Computed values

Mo(110) (clean surface), surface Mo atom (bonded to 10 Mo, and to Cl and Si of the adsorbate; 0.1 Å above the adsorbate-free surface's top heavy atom) beside the adsorbed product of the step SiH2Cl* → SiH2* + Cl* (earlier: SiH2Cl2 dissociates at its bond to Cl), surface concentration Γ = 0.89 nm⁻² by r2SCAN on r2SCAN+rVV10 geometries (remark: the product may have lower forms) -> Bader charge of Mo (ground state) 0.28 e, Bader charge of Mo (with the core hole, counting its charge) -0.17 e